[PBEsol ΔSCF on r2SCAN+rVV10 geometries] hydroxylated rutile SnO2(110), with 4.7 terminal OH and 4.7 bridging OH per nm², surface O atom (bonded to Sn, and to Si of the adsorbate; accepting an H bond from O; level with the adsorbate-free surface's top heavy atom) beside the adsorbed product of the step O-H* + SiH3(NiPr2) → O-SiH3* + HNiPr2, coverage 0.78 per nm² (remark: its lab check passed, but had no case like this; the product may have lower forms): E_B(O 1s) (adsorbate-free surface E_vac = 0, calibrated to one experimental line) = 536.06 eV, O 1s core-level shift with respect to the substrate line = 0.12 eV
[PBEsol ΔSCF on r2SCAN geometries] TiN(001)/a-SiO2/TiN(001) stack with 1.7 extra O atoms per nm², O atom (bonded to 2 Si at 1.61 to 1.66 Å with an angle of 138°; 2.4 Å from the defect's centre; 3.7 Å into the amorphous SiO2 from the electrode's outer plane) at an O vacancy (1.9 Å into the amorphous SiO2 from the electrode's outer plane) in a stack (remark: atoms' shifts narrowly missed their lab check; one small model of the interface; the oxide's binding energies are probably too high): Fermi-level-referenced O 1s binding energy (calibrated with one measured line) = 531.69 eV
[PBEsol ΔSCF on r2SCAN+rVV10 geometries] bare (0001) face of beta-Si3N4, O atom (bonded to C; O-C 1.13 Å) of intact adsorbed Mo(CO)6, surface coverage 0.67 nm⁻² (remark: its lab check passed, but had no case like this; the surface is metastable, as it has a lower form; at best metastable, as a reacted form is lower; less sure, as electrons probably drifted into a level that the hole pulls down): E_B(O 1s) (adsorbate-free surface E_vac = 0, calibrated to one experimental line) = 539.72 eV
[HSE06 ΔSCF on r2SCAN+rVV10 geometries] hydroxylated α-Al2O3(0001) (15.3 bridging OH/nm²), surface O atom (bonded to 2 Al, and to Al of the adsorbate; accepting an H bond from O; level with the adsorbate-free surface's top heavy atom) beside the adsorbed product of the step O-AlMe(OiPr)* + H2O2 → O-Al(OMe)(OiPr)* + H2O (earlier: AlMe2(OiPr) monomer binds at O-H and loses Me as CH4), surface coverage 0.73 nm⁻² (remark: its lab check passed, but had no case like this; the product may have lower forms): E_B(O 1s) (adsorbate-free surface E_vac = 0, calibrated to one experimental line) = 533.83 eV, O 1s core-level shift with respect to the substrate line = -0.32 eV
[HSE06 ΔSCF on r2SCAN+rVV10 geometries] hydroxylated wurtzite ZnO(10-10), with 3.0 terminal OH, 3.0 bridging OH and 3.0 H2O per nm², surface O atom (bonded to H and Zn, and to Al of the adsorbate; donating an H bond to O; level with the adsorbate-free surface's top heavy atom) beside the adsorbed product of the step O-H* + AlMe2(OiPr) → O-AlMe(OiPr)* + CH4, coverage 0.75 per nm² (remark: its lab check passed, but had no case like this; the product may have lower forms): E_B(O 1s) (adsorbate-free surface E_vac = 0, calibrated to one experimental line) = 536.27 eV, O 1s core-level shift with respect to the substrate line = 1.32 eV
[HSE06 ΔSCF on r2SCAN+rVV10 geometries] α-cristobalite SiO2(101) with 4.9 single silanols per nm², surface O atom (bonded to Si, and to Si of the adsorbate; 0.1 Å above the adsorbate-free surface's top heavy atom) beside the adsorbed product of the step O-SiH2(NEt2)* + O3 → O-SiH(NEt2)(OOOH)* (earlier: SiH2(NEt2)2 binds at O-H and loses NEt2 as HNEt2), coverage 0.61 per nm² (remark: its lab check passed, but had no case like this; the product may have lower forms): E_B(O 1s) (adsorbate-free surface E_vac = 0, calibrated to one experimental line) = 538.03 eV, O 1s core-level shift with respect to the substrate line = 0.07 eV
[PBEsol ΔSCF on r2SCAN+rVV10 geometries] clean (110) surface of molybdenum, O atom (bonded to C, and to 3 Mo of the surface) of intact adsorbed Ru(acac)3, surface coverage 0.65 nm⁻² (remark: its lab check passed, but had no case like this; partly dissociated, with a bond stretched by over 18%; at best metastable, as a reacted form is lower): O 1s core-level binding energy relative to E_F (calibrated against one experimental peak) = 532.28 eV
[r2SCAN ΔSCF on r2SCAN+rVV10 geometries] clean monoclinic ZrO2(-111) slab, surface O atom (bonded to W of the adsorbate; 2.3 Å above the adsorbate-free surface's top heavy atom) beside the adsorbed product of the step WF5* → WF4* + F* (earlier: WF6 dissociates at its bond to F), surface coverage 0.75 nm⁻² (remark: its lab check passed, but had no case like this; the product may have lower forms): E_B(O 1s) (adsorbate-free surface E_vac = 0, calibrated to one experimental line) = 536.62 eV, O 1s core-level shift with respect to the substrate line = 1.47 eV, O 1s initial-state shift vs. the substrate line = 1.03 eV, screening component of the substrate-referenced oxygen 1s binding-energy shift = 0.44 eV
[PBEsol ΔSCF on r2SCAN+rVV10 geometries] InGaZnO4 (amorphous, 6.9 surface OH per nm²), O atom (in a molecule with no bond to the surface; bonded to H and O; donating an H bond to O; one of 2 alike) of intact adsorbed H2O2, surface coverage 0.86 nm⁻² (remark: its lab check passed, but had no case like this; one small patch, and a learned potential made the glass; the surface is metastable, as it has a lower form; less sure, as electrons probably drifted into a level that the hole pulls down): E_B(O 1s) (adsorbate-free surface E_vac = 0, calibrated to one experimental line) = 537.78 eV, O 1s core-level shift with respect to the substrate line = 3.13 eV
[r2SCAN ΔSCF on r2SCAN+rVV10 geometries] Ru(0001), with a quarter layer of O in hcp hollows (2×2), O atom (bonded to P, and to Ru of the surface) of intact adsorbed BuPO3H2, coverage 0.57 per nm² (remark: its lab check passed, but had no case like this): O 1s core-level binding energy relative to E_F (calibrated against one experimental peak) = 531.10 eV
[r2SCAN ΔSCF on r2SCAN+rVV10 geometries] clean (111) surface of copper, O atom (in C10H14CuO4; bonded to C and Cu; one of 2 alike) of the adsorbed product of the step Cu(acac)2 → Cu(acac)* + acac*, surface coverage 1.14 nm⁻² (remark: its lab check passed, but had no case like this; the product may have lower forms): O 1s core-level binding energy relative to E_F (calibrated against one experimental peak) = 530.96 eV
[LAK ΔSCF on r2SCAN geometries] TiN(001)/a-Al2O3/TiN(001) stack with 5.2 extra O atoms per nm², O atom (bonded to 1 Ti at 1.85 Å and 2 Al at 1.98 to 2.00 Å; bonded to the added Ti; 3.9 Å into the amorphous Al2O3 from the electrode's outer plane) at Ti on Al's site (2.2 Å into the amorphous Al2O3 from the electrode's outer plane) in a stack (remark: atoms' shifts narrowly missed their lab check; one small model of the interface; the stack has a lower, rebuilt form; the oxide's binding energies are probably too high): Fermi-level-referenced O 1s binding energy (calibrated with one measured line) = 530.25 eV